DFT results

1. Cu substituted at the W position in non-crystalline W<sub>2</sub>C, mean over sites: PBEsol on r2SCAN geometries (remark: not checked against measurements; a learned potential made the glass; only 2 sites gave a value; sites were chosen for an easy hop of the host's atom) E<sub>bind</sub> to an adjacent W vacancy (> 0 for attraction) -0.52 eV, ΔE<sub>a</sub> vs W self-diffusion, vacancy hop (barrier difference − binding) 0.17 eV
2. Ir substituted at the W position in non-crystalline W<sub>50</sub>Si<sub>20</sub>N<sub>30</sub>, mean over sites: PBEsol on r2SCAN geometries (remark: not checked against measurements; a learned potential made the glass; the glass settled further at some sites; sites were chosen for an easy hop of the host's atom) E<sub>bind</sub> to an adjacent W vacancy (> 0 for attraction) 0.24 eV
3. Pd on W's site in amorphous WN, mean over sites: RPBE on r2SCAN geometries (remark: not checked against measurements; a learned potential made the glass; some hops differ from the host atom's; sites were chosen for an easy hop of the host's atom) E<sub>bind</sub> to an adjacent W vacancy (> 0 for attraction) -0.20 eV
4. Ru substituted at the W position in non-crystalline WSi<sub>2</sub>, mean over sites: r2SCAN (remark: not checked against measurements; a learned potential made the glass; sites were chosen for an easy hop of the host's atom) E<sub>bind</sub> to an adjacent W vacancy (> 0 for attraction) 0.20 eV, activation barrier for a jump into an adjacent vacant W site 2.20 eV, ΔE<sub>a</sub> vs W self-diffusion, vacancy hop (barrier difference − binding) -0.54 eV
5. Au on W's site in amorphous W2C, mean over sites: PBEsol on r2SCAN geometries (remark: not checked against measurements; a learned potential made the glass; only 1 site gave a value; sites were chosen for an easy hop of the host's atom) E<sub>bind</sub> to an adjacent W vacancy (> 0 for attraction) -0.74 eV, ΔE<sub>a</sub> vs W self-diffusion, vacancy hop (barrier difference − binding) 0.74 eV
6. Ag substituted at the W position in non-crystalline W<sub>2</sub>C, mean over sites: RPBE on r2SCAN geometries (remark: not checked against measurements; a learned potential made the glass; only 1 site gave a value; sites were chosen for an easy hop of the host's atom) E<sub>bind</sub> to an adjacent W vacancy (> 0 for attraction) -0.62 eV, activation barrier for a jump into an adjacent vacant W site 0.69 eV, ΔE<sub>a</sub> vs W self-diffusion, vacancy hop (barrier difference − binding) 0.34 eV
7. Cu substituted at the W position in non-crystalline WN, mean over sites: PBEsol on r2SCAN geometries (remark: not checked against measurements; a learned potential made the glass; some hops differ from the host atom's; only 2 sites gave a value; sites were chosen for an easy hop of the host's atom) E<sub>bind</sub> to an adjacent W vacancy (> 0 for attraction) 0.00 eV
8. Li substituted at the W position in non-crystalline WN, mean over sites: r2SCAN (remark: not checked against measurements; a learned potential made the glass; only 1 site gave a value; sites were chosen for an easy hop of the host's atom) E<sub>bind</sub> to an adjacent W vacancy (> 0 for attraction) -0.78 eV
9. Si on W's site in amorphous WSi2, mean over sites: r2SCAN (remark: not checked against measurements; a learned potential made the glass; some hops differ from the host atom's; the glass settled further at some sites; sites were chosen for an easy hop of the host's atom) E<sub>bind</sub> to an adjacent W vacancy (> 0 for attraction) 0.75 eV, ΔE<sub>a</sub> vs W self-diffusion, vacancy hop (barrier difference − binding) -1.76 eV
10. Sn substituted at the W position in non-crystalline W<sub>2</sub>C, mean over sites: r2SCAN (remark: not checked against measurements; a learned potential made the glass; some hops differ from the host atom's; only 2 sites gave a value; sites were chosen for an easy hop of the host's atom) E<sub>bind</sub> to an adjacent W vacancy (> 0 for attraction) 0.02 eV
11. Ir substituted at the W position in non-crystalline W<sub>64</sub>B<sub>20</sub>N<sub>16</sub>, mean over sites: PBEsol on r2SCAN geometries (remark: not checked against measurements; a learned potential made the glass; sites were chosen for an easy hop of the host's atom) E<sub>bind</sub> to an adjacent W vacancy (> 0 for attraction) 0.06 eV, activation barrier for a jump into an adjacent vacant W site 0.69 eV, ΔE<sub>a</sub> vs W self-diffusion, vacancy hop (barrier difference − binding) -0.11 eV
12. Pt substituted at the W position in non-crystalline WN, mean over sites: RPBE on r2SCAN geometries (remark: not checked against measurements; a learned potential made the glass; some hops differ from the host atom's; some hops don't start from their lowest state; sites were chosen for an easy hop of the host's atom) E<sub>bind</sub> to an adjacent W vacancy (> 0 for attraction) -0.24 eV
13. Ir substituted at the W position in non-crystalline W<sub>2</sub>C, mean over sites: RPBE on r2SCAN geometries (remark: not checked against measurements; a learned potential made the glass; sites were chosen for an easy hop of the host's atom) E<sub>bind</sub> to an adjacent W vacancy (> 0 for attraction) -0.16 eV, activation barrier for a jump into an adjacent vacant W site 0.48 eV, ΔE<sub>a</sub> vs W self-diffusion, vacancy hop (barrier difference − binding) -0.18 eV
14. Sn on W's site in amorphous W4N, mean over sites: r2SCAN (remark: not checked against measurements; a learned potential made the glass; only 2 sites gave a value; sites were chosen for an easy hop of the host's atom) E<sub>bind</sub> to an adjacent W vacancy (> 0 for attraction) 0.88 eV
15. Na substituted at the W position in non-crystalline W<sub>2</sub>N, mean over sites: RPBE on r2SCAN geometries (remark: not checked against measurements; a learned potential made the glass; only 1 site gave a value; sites were chosen for an easy hop of the host's atom) E<sub>bind</sub> to an adjacent W vacancy (> 0 for attraction) 0.58 eV, activation barrier for a jump into an adjacent vacant W site 0.19 eV, ΔE<sub>a</sub> vs W self-diffusion, vacancy hop (barrier difference − binding) -2.00 eV
16. Ta substituted at the W position in non-crystalline WSi<sub>2</sub>, mean over sites: PBEsol on r2SCAN geometries (remark: not checked against measurements; a learned potential made the glass; sites were chosen for an easy hop of the host's atom) E<sub>bind</sub> to an adjacent W vacancy (> 0 for attraction) -0.10 eV, activation barrier for a jump into an adjacent vacant W site 1.82 eV, ΔE<sub>a</sub> vs W self-diffusion, vacancy hop (barrier difference − binding) -0.42 eV
17. Ru substituted at the W position in non-crystalline W<sub>2</sub>C, mean over sites: PBEsol on r2SCAN geometries (remark: not checked against measurements; a learned potential made the glass; sites were chosen for an easy hop of the host's atom) E<sub>bind</sub> to an adjacent W vacancy (> 0 for attraction) -0.25 eV, activation barrier for a jump into an adjacent vacant W site 0.58 eV, ΔE<sub>a</sub> vs W self-diffusion, vacancy hop (barrier difference − binding) 0.05 eV
18. Cu on W's site in amorphous W64B20N16, mean over sites: PBEsol on r2SCAN geometries (remark: not checked against measurements; a learned potential made the glass; only 2 sites gave a value; sites were chosen for an easy hop of the host's atom) E<sub>bind</sub> to an adjacent W vacancy (> 0 for attraction) 0.07 eV, activation barrier for a jump into an adjacent vacant W site 0.32 eV, ΔE<sub>a</sub> vs W self-diffusion, vacancy hop (barrier difference − binding) -0.35 eV
19. Al substituted at the W position in non-crystalline Ta<sub>40</sub>W<sub>35</sub>Si<sub>25</sub>, mean over sites: r2SCAN (remark: not checked against measurements; a learned potential made the glass; only 1 site gave a value; sites were chosen for an easy hop of the host's atom) E<sub>bind</sub> to an adjacent W vacancy (> 0 for attraction) 0.05 eV, activation barrier for a jump into an adjacent vacant W site 1.84 eV, ΔE<sub>a</sub> vs W self-diffusion, vacancy hop (barrier difference − binding) -0.98 eV
20. Ir on W's site in amorphous Ni55W45, mean over sites: RPBE on r2SCAN geometries (remark: not checked against measurements; a learned potential made the glass; only 1 site gave a value; sites were chosen for an easy hop of the host's atom) E<sub>bind</sub> to an adjacent W vacancy (> 0 for attraction) 0.06 eV, activation barrier for a jump into an adjacent vacant W site 0.67 eV